Simulation summary

Formula, Symmetry, System, Functional, Remark, Result
InP, -, "Cu_In, net spin 1 μB at charge -1 and 0 μB at charge -2", DFT (r2SCAN), "from an extrapolated curve; such barriers missed their lab check, and real ones can be far lower", "classical h⁺ capture barrier (CCD curve crossing, q_initial = -2) 0.67 eV"
OCH3-terminated α-cristobalite SiO2(101) (4.9 OCH3/nm²), -, "In atom (in C2H6In; bonded to 2 C, and to O of the surface) of reacted InMe3 (split into C2H6In (on O) and C2H6 (with CH3 from the slab, with no bond to the surface)), coverage 0.61 per nm²", PBEsol ΔSCF on r²SCAN+rVV10 geometries, "its lab check passed, but had no case like this; its calibration, in a metal, may not carry over; other products may be lower", binding energy Eb of the indium 3d5/2 level with respect to the vacuum level of the surface without adsorbates (calibrated to one measured line) 449.52 eV
t-phase HfO2 (P42/nmc) with 6.25% Y (cation-site basis) and 1.56% compensating O vacancies (O-site basis), -, "clamped to the polar phase's (111) plane at +1% biaxial strain, in its own lowest orientation, one quasi-random Hf30Y2O63 cell", DFT-PBEsol, "the same calculation in r2SCAN+rVV10 missed its lab check; the tetragonal cell is distorted, and is tetragonal only on average", energy relative to the polar orthorhombic Pca2_1 film 29.3 meV per formula unit
HfSiO4, I41/amd, "B on Si's site next to F on O's site, charge 0, atom: B with 3 O at 1.39 to 1.40 Å, part of the defect", r²SCAN ΔSCF, "such values missed their lab check, which had only other elements", "B 1s XPS chemical shift vs. B on the Si site (q = -1) 0.46 eV; initial-state component of the B 1s XPS chemical shift, referenced to boron substituting for silicon in the -1 charge state 0.28 eV; core-hole screening contribution to the B 1s binding-energy shift with respect to substitutional B_Si with charge -1 0.18 eV"
[Te(C3H3O4)(OH)3(H2O)](aq), -, "square pyramidal, singlet, ligand bound by 1 carboxyl O, protonated at carboxyl O; ligand, in any protonation state: malonate", B3LYP-D4/C-PCM with 12 explicit outer waters, -, mean Te–O_carboxyl distance 2.606 Å; average Te–O distance to the hydroxo ligands 1.960 Å; average Te–Ow bond distance 2.549 Å; count of donated hydrogen bonds to outer-sphere water 3; number of H-bonds accepted by the solute from the outer waters 5
single Bi adatom on clean GaAs(110), -, -, r²SCAN+rVV10, this method missed its lab check on metal adatoms, energy of adsorption from the free atom (negative for stable adsorption) -1.774 eV
rhombohedral AlLaO3, -, "Sr_La, in its lowest form at each charge", hybrid DFT (HSE06), "rough, as the host's stress is far from linear; not checked against measurements", linear pressure coefficient of ε(+1/0) − E_VBM -5 meV/GPa; ∂(E_CBM − ε(+1/0))/∂P -4 meV/GPa
a single B adatom on Zn(0001), -, -, transition-state theory on PBEsol, "the same calculation in r2SCAN+rVV10 missed its lab check on barriers; the adatom is metastable, as it's lower once it enters or rearranges the surface; the adatom is partly embedded, or the surface buckles under it; the prefactor is assumed, and may be tenfold off", Γ_hop per path in the easiest direction at 25 °C 1.5e+07 s⁻¹; Γ_hop per path in the easiest direction at 100 °C 2.6e+08 s⁻¹; Γ_hop per path in the easiest direction at 250 °C 6.9e+09 s⁻¹; Γ_hop per path in the easiest direction at 400 °C 4.6e+10 s⁻¹